First-principles data

Task: estimate the r2SCAN+rVV10 result for tricarbonyl(trimethylenemethane)ruthenium adsorbed on half-monolayer Cl adsorbed in the fourfold hollows of Cu(100) (c(2×2) overlayer) (supercell area of 1.01 nm²).
Answer: shortest distance from the molecule's C to the surface's Cl 3.37 Å and Bader charge of the adsorbate -0.01 e